Computed values

## amorphous multicomponent oxide with In, Ga and Zn cations in a mole ratio of 1:3:2, In atom (bonded to 6 O; 3.81 Å from the defect) at an O vacancy holding one H (charge -1; as H on metal; the missing O was bonded to 1 In and 3 Ga; nearest metals Ga at 1.8 Å, Ga at 2.2 Å, In at 2.2 Å, Ga at 2.4 Å and Ga at 3.0 Å)
HSE06 on r2SCAN geometries results
remark: such values missed their lab check, which had only other elements; a learned potential made the glass; metals trap two of the electrons, and in HSE06 such forms are almost never as stable as charge +1; includes a lasting rearrangement of the glass; the sign means little, as η is near 1
¹¹⁵In quadrupolar coupling constant C_Q: -183 MHz

## InGaZnO4 (amorphous, low density, 4.75 g/cm³), In atom (bonded to 5 O at 2.09 to 2.21 Å), defect-free, quenched sample 3
HSE06 on r2SCAN geometries results
remark: such values missed their lab check, which had only other elements; a learned potential made the glass
¹¹⁵In quadrupolar coupling constant C_Q: 181 MHz

## amorphous In-Ga-Zn oxide (In:Ga:Zn = 4:1:1), In atom (bonded to 6 O at 2.10 to 2.35 Å), defect-free, quenched sample 3
HSE06 on r2SCAN geometries results
remark: such values missed their lab check, which had only other elements; a learned potential made the glass
¹¹⁵In quadrupolar coupling constant C_Q: 169 MHz

## amorphous In-Ga oxide (In:Ga = 1:1), In atom (neighbours O at 2.12, 2.12, 2.14 and 2.27 Å; H at 1.78 and 2.34 Å; nearest metal Ga at 3.07 Å; 1.78 Å from the defect) at an O vacancy holding two H (charge 0; as two H on metals; the missing O was bonded to 2 In and 1 Ga; nearest metals Ga at 1.9 Å, In at 2.1 Å, In at 2.2 Å, Ga at 3.6 Å and In at 3.7 Å)
HSE06 on r2SCAN geometries results
remark: such values missed their lab check, which had only other elements; a learned potential made the glass
¹¹⁵In quadrupolar coupling constant C_Q: -354 MHz
electric field gradient asymmetry parameter: 0.62

## amorphous InGaO_x (In/Ga = 2/1), In atom (bonded to 6 O; 2.38 Å from the defect) at an O vacancy holding two H (charge +2; as one H on metal and a hydroxyl; the missing O was bonded to 4 In; nearest metals In at 2.1 Å, In at 2.2 Å, In at 2.3 Å, In at 2.6 Å and In at 3.6 Å)
LAK on r2SCAN geometries results
remark: such values missed their lab check, which had only other elements; a learned potential made the glass; the sign means little, as η is near 1
¹¹⁵In quadrupolar coupling constant C_Q: -127 MHz

## amorphous In-Ga-Zn oxide (In:Ga:Zn = 2:1:1), In atom (bonded to 6 O at 2.09 to 2.45 Å), defect-free, quenched sample 5
LAK on r2SCAN geometries results
remark: such values missed their lab check, which had only other elements; a learned potential made the glass
¹¹⁵In quadrupolar coupling constant C_Q: -184 MHz

## amorphous InZnO_x (In/Zn = 1/1), In atom (bonded to 5 O; 3.70 Å from the defect) at interstitial H (charge -1; as H on metal; nearest metals Zn at 1.7 Å, Zn at 1.8 Å, In at 2.8 Å, Zn at 2.9 Å and Zn at 3.1 Å)
r²SCAN results
remark: such values missed their lab check, which had only other elements; a learned potential made the glass; usually not the lowest form at this charge
¹¹⁵In quadrupolar coupling constant C_Q: -123 MHz
electric field gradient asymmetry parameter: 0.46

## amorphous multicomponent oxide with In, Ga and Zn cations in a mole ratio of 4:2:3, In atom (bonded to 6 O; 3.59 Å from the defect) at interstitial H (charge -1; as H on metal; nearest metals In at 1.8 Å, In at 2.0 Å, Ga at 2.1 Å, In at 2.6 Å and In at 3.5 Å)
HSE06 on r2SCAN geometries results
remark: such values missed their lab check, which had only other elements; a learned potential made the glass; usually not the lowest form at this charge
¹¹⁵In quadrupolar coupling constant C_Q: 188 MHz

## amorphous multicomponent oxide with In, Ga and Zn cations in a mole ratio of 2:1:2, In atom (bonded to 6 O; 3.41 Å from the defect) at interstitial H (charge +1; as a hydroxyl; nearest metals In at 2.6 Å, In at 2.7 Å, Zn at 2.7 Å, Zn at 2.8 Å and Zn at 3.0 Å)
HSE06 on r2SCAN geometries results
remark: such values missed their lab check, which had only other elements; a learned potential made the glass
¹¹⁵In quadrupolar coupling constant C_Q: 168 MHz

## amorphous InZnO_x (In/Zn = 5/1), In atom (bonded to 6 O; to 5 O without the defect; 2.59 Å from the defect) at interstitial H (charge -1; as a hydroxyl; nearest metals In at 2.5 Å, In at 2.6 Å, In at 2.6 Å, In at 2.7 Å and In at 3.0 Å)
r²SCAN results
remark: such values missed their lab check, which had only other elements; a learned potential made the glass; it may ionize in a larger cell; metals trap two of the electrons, and in HSE06 such forms are almost never as stable as charge +1; includes a lasting rearrangement of the glass
¹¹⁵In quadrupolar coupling constant C_Q: -233 MHz
electric field gradient asymmetry parameter: 0.49

## amorphous multicomponent oxide with In, Ga and Zn cations in a mole ratio of 10:1:1, In atom (bonded to 6 O; 2.89 Å from the defect) at interstitial H (charge +1; as a hydroxyl; nearest metals In at 2.5 Å, In at 2.6 Å, In at 2.6 Å, In at 2.9 Å and In at 3.1 Å)
HSE06 on r2SCAN geometries results
remark: such values missed their lab check, which had only other elements; a learned potential made the glass
¹¹⁵In quadrupolar coupling constant C_Q: 329 MHz

## amorphous In-Ga-Zn oxide (In:Ga:Zn = 3:1:2), In atom (bonded to 6 O; 3.53 Å from the defect) at an O vacancy holding one H (charge -1; as H on metal; the missing O was bonded to 3 In and 1 Zn; nearest metals Zn at 1.7 Å, In at 2.1 Å, In at 2.4 Å, In at 2.5 Å and In at 3.5 Å)
HSE06 on r2SCAN geometries results
remark: such values missed their lab check, which had only other elements; a learned potential made the glass; it may ionize in a larger cell; metals trap two of the electrons, and in HSE06 such forms are almost never as stable as charge +1
¹¹⁵In quadrupolar coupling constant C_Q: 99 MHz

## amorphous InZnO_x (In/Zn = 1/5), In atom (with a share of the trapped electrons; neighbours O at 2.10, 2.14, 2.17 and 2.18 Å; nearest metal Zn at 2.79 Å; 4.47 Å from the defect) at interstitial H (charge -1; as a hydroxyl; nearest metals Zn at 2.3 Å, Zn at 2.3 Å, In at 2.5 Å, Zn at 2.6 Å and Zn at 2.6 Å)
LAK on r2SCAN geometries results
remark: such values missed their lab check, which had only other elements; a learned potential made the glass; it may ionize in a larger cell; metals trap two of the electrons, and in HSE06 such forms are almost never as stable as charge +1; includes a lasting rearrangement of the glass; the sign means little, as η is near 1
¹¹⁵In quadrupolar coupling constant C_Q: 122 MHz
electric field gradient asymmetry parameter: 0.91

## amorphous In-Ga-Zn oxide (In:Ga:Zn = 2:2:1), In atom (bonded to 6 O; 2.64 Å from the defect) at interstitial H (charge +1; as a hydroxyl; nearest metals Zn at 2.3 Å, In at 2.5 Å, Zn at 2.6 Å, In at 2.6 Å and In at 2.8 Å)
HSE06 on r2SCAN geometries results
remark: such values missed their lab check, which had only other elements; a learned potential made the glass
¹¹⁵In quadrupolar coupling constant C_Q: 154 MHz

## amorphous In-Ga oxide (In:Ga = 1:5), In atom (bonded to 4 O; to 5 O without the defect; 3.18 Å from the defect) at an O vacancy holding two H (charge +2; as one H on metal and a hydroxyl; the missing O was bonded to 1 In and 3 Ga; nearest metals Ga at 1.9 Å, Ga at 2.2 Å, Ga at 2.3 Å, In at 2.5 Å and Ga at 3.6 Å)
r²SCAN results
remark: such values missed their lab check, which had only other elements; a learned potential made the glass
¹¹⁵In quadrupolar coupling constant C_Q: 156 MHz
electric field gradient asymmetry parameter: 0.33

## amorphous multicomponent oxide with In, Ga and Zn cations in a mole ratio of 1:2:1, In atom (bonded to 6 O; 2.63 Å from the defect) at interstitial H (charge -1; as a hydroxyl; nearest metals Ga at 2.3 Å, In at 2.4 Å, Ga at 2.6 Å, Zn at 2.6 Å and In at 2.6 Å)
r²SCAN results
remark: such values missed their lab check, which had only other elements; a learned potential made the glass; metals trap two of the electrons, and in HSE06 such forms are almost never as stable as charge +1; includes a lasting rearrangement of the glass
¹¹⁵In quadrupolar coupling constant C_Q: 119 MHz
electric field gradient asymmetry parameter: 0.30

## a-In2O3, In atom (bonded to 5 O; 2.72 Å from the defect) at an O vacancy (charge +2; the missing O was bonded to 3 In; nearest metals In at 2.2 Å, In at 2.6 Å, In at 2.7 Å, In at 3.4 Å and In at 3.7 Å)
r²SCAN results
remark: such values missed their lab check, which had only other elements; a learned potential made the glass; includes a lasting rearrangement of the glass
¹¹⁵In quadrupolar coupling constant C_Q: 238 MHz
electric field gradient asymmetry parameter: 0.60

## amorphous In-Zn oxide (In:Zn = 2:1), In atom (bonded to 6 O at 2.09 to 2.33 Å), defect-free, quenched sample 2
r2SCAN with semicore states results
remark: such values missed their lab check, which had only other elements; a learned potential made the glass
¹¹⁵In quadrupolar coupling constant C_Q: -139 MHz

## amorphous multicomponent oxide with In, Ga and Zn cations in a mole ratio of 5:1:6, In atom (bonded to 5 O at 2.08 to 2.33 Å), defect-free, quenched sample 3
r2SCAN with semicore states results
remark: such values missed their lab check, which had only other elements; a learned potential made the glass
¹¹⁵In quadrupolar coupling constant C_Q: -223 MHz

## amorphous multicomponent oxide with In, Ga and Zn cations in a mole ratio of 1:1:2, In atom (bonded to 6 O; 2.85 Å from the defect) at interstitial H (charge -1; as a hydroxyl; nearest metals Zn at 2.6 Å, Zn at 2.6 Å, Ga at 2.6 Å, Ga at 2.6 Å and In at 2.9 Å)
LAK on r2SCAN geometries results
remark: such values missed their lab check, which had only other elements; a learned potential made the glass; metals trap two of the electrons, and in HSE06 such forms are almost never as stable as charge +1; includes a lasting rearrangement of the glass; the sign means little, as η is near 1
¹¹⁵In quadrupolar coupling constant C_Q: 160 MHz

## amorphous multicomponent oxide with In, Ga and Zn cations in a mole ratio of 3:2:1, In atom (with a share of the trapped electrons; neighbours O at 2.05, 2.10 and 2.24 Å; nearest metal Ga at 2.62 Å; 2.09 Å from the defect) at an O vacancy holding one H (charge -1; as H on metal; the missing O was bonded to 2 In, 1 Ga and 1 Zn; nearest metals Ga at 2.1 Å, In at 2.1 Å, Zn at 2.4 Å, In at 2.5 Å and In at 3.6 Å)
LAK on r2SCAN geometries results
remark: such values missed their lab check, which had only other elements; a learned potential made the glass; metals trap two of the electrons, and in HSE06 such forms are almost never as stable as charge +1; includes a lasting rearrangement of the glass
¹¹⁵In quadrupolar coupling constant C_Q: -429 MHz
electric field gradient asymmetry parameter: 0.68

## amorphous InZnO_x (In/Zn = 1/2), In atom (bonded to 6 O; 2.78 Å from the defect) at interstitial H (charge -1; as a hydroxyl; nearest metals Zn at 2.4 Å, In at 2.4 Å, In at 2.8 Å, Zn at 3.0 Å and In at 3.0 Å)
LAK on r2SCAN geometries results
remark: such values missed their lab check, which had only other elements; a learned potential made the glass; it may ionize in a larger cell; metals trap two of the electrons, and in HSE06 such forms are almost never as stable as charge +1
¹¹⁵In quadrupolar coupling constant C_Q: -147 MHz

## amorphous multicomponent oxide with In, Ga and Zn cations in a mole ratio of 2:1:3, In atom (bonded to 6 O; 3.52 Å from the defect) at an O vacancy (charge 0; the missing O was bonded to 2 In and 1 Zn; nearest metals Zn at 1.7 Å, In at 1.9 Å, In at 2.1 Å, In at 3.3 Å and Zn at 3.5 Å)
HSE06 on r2SCAN geometries results
remark: such values missed their lab check, which had only other elements; a learned potential made the glass; it may ionize in a larger cell
¹¹⁵In quadrupolar coupling constant C_Q: 150 MHz

## amorphous InGaO_x (In/Ga = 3/1), In atom (bonded to 5 O; 2.49 Å from the defect) at interstitial H (charge -1; as a hydroxyl; nearest metals In at 2.5 Å, In at 2.5 Å, In at 2.8 Å, In at 3.0 Å and In at 3.1 Å)
r²SCAN results
remark: such values missed their lab check, which had only other elements; a learned potential made the glass; it may ionize in a larger cell; metals trap two of the electrons, and in HSE06 such forms are almost never as stable as charge +1; includes a lasting rearrangement of the glass; the sign means little, as η is near 1
¹¹⁵In quadrupolar coupling constant C_Q: 184 MHz
electric field gradient asymmetry parameter: 0.97

## amorphous In-Zn oxide (In:Zn = 1:3), In atom (bonded to 4 O; to 5 O without the defect; 2.62 Å from the defect) at an O vacancy (charge +2; the missing O was bonded to 1 In and 3 Zn; nearest metals Zn at 1.9 Å, In at 2.6 Å, Zn at 2.7 Å, Zn at 2.7 Å and Zn at 3.1 Å)
LAK on r2SCAN geometries results
remark: such values missed their lab check, which had only other elements; a learned potential made the glass
¹¹⁵In quadrupolar coupling constant C_Q: 247 MHz

## amorphous In-Ga-Zn oxide (In:Ga:Zn = 3:1:1), In atom (bonded to 5 O; 3.48 Å from the defect) at an O vacancy (charge +2; the missing O was bonded to 2 In, 1 Ga and 1 Zn; nearest metals Zn at 2.1 Å, In at 2.4 Å, Ga at 2.5 Å, In at 2.7 Å and Zn at 3.3 Å)
HSE06 on r2SCAN geometries results
remark: such values missed their lab check, which had only other elements; a learned potential made the glass; includes a lasting rearrangement of the glass
¹¹⁵In quadrupolar coupling constant C_Q: -226 MHz

## amorphous multicomponent oxide with In, Ga and Zn cations in a mole ratio of 1:4:1, In atom (bonded to 6 O; 3.75 Å from the defect) at interstitial H (charge -1; as a hydroxyl; nearest metals Ga at 2.4 Å, Zn at 2.5 Å, Zn at 2.5 Å, Ga at 2.8 Å and In at 3.0 Å)
LAK on r2SCAN geometries results
remark: such values missed their lab check, which had only other elements; a learned potential made the glass; it may ionize in a larger cell; metals trap two of the electrons, and in HSE06 such forms are almost never as stable as charge +1
¹¹⁵In quadrupolar coupling constant C_Q: -289 MHz